Experiment gives NiSi (Pnma) a work function of 4.84 eV (approximate value). Calculations on a B20 NiSi(001) slab (P2₁3) (film 6.8 angstroms in thickness) with DFT-PBE yield an E_vac − EF of 4.6 eV.
Calculations on titanium-site antimony (Sb_Ti) in vacancy-ordered double perovskite Rb₂TiCl₆ (Fm3̄m) (1/4 substitution) with PET-OMat-S (machine-learned potential) yield an energy of substitution of 4.3 eV.
Calculations on Al substituting for Si in Ir4SiGe3 (R3) (1 in 4) with DFT (r2SCAN) (remark: doubtful: the average over energy may be far from the value at the Fermi level itself, and can even change the other way) yield a mean density of states in a window of roughly ±0.4 eV centred on EF of 0.234 states/eV per atom.
With DFT (LDA), we obtain for Zn₃Hg₃S₄Se₂ (P1) (remark: doubtful: it includes the strain energy of another functional's geometry) a mixing enthalpy with respect to Cm Hg₃S₂Se and Cm Zn₃S₂Se of 18.43 meV per atom.
With DFT-PBE, we obtain for aluminum-site tin (Sn_Al) (site 2 of 3) in TiNbAl₆ (Cmmm) (with 16.7% tin) a lattice parameter a of 5.550 Å, a unit-cell parameter b of 8.740 Å, a lattice constant c of 5.556 Å, an average bond length at the dopant site (12 nearest neighbors) of 2.894 Å and a volume change per atom of 5.337 %.
With DFT-PBE, we obtain for a PdNiSi₂(100) slab (Pmn2₁) (film 3.4 angstroms in thickness) a γ_surf of 1.4 J/m^2.
Calculations on CdSiCTe (R3m) with DFT (r2SCAN) yield a mean density of states in a window of roughly ±0.4 eV centred on EF of 0.155 states/eV per atom.
With SCAN, we obtain for sulfur-site bromine (Br_S) in MgIn₂S₄ (I4₁/amd) (1/16 substitution) a calculated widest band gap in the vicinity of the Fermi level of 2.020 eV and a calculated ε(lowest unoccupied) − ε(highest occupied) of 0.000 eV.